DFT results

DFT (r2SCAN) gives Ca2Rh4InGe3 (No. 115) a plasma frequency of 3.85 eV, a rms Fermi velocity of 4.96 ×10⁵ m/s, a resistivity times mean free path of 17.8 ×10⁻¹⁶ Ω m², a lowest plasma frequency of 3.27 eV, a highest plasma frequency of 4.11 eV and a resistivity times mean free path along best axis of 15.1 ×10⁻¹⁶ Ω m².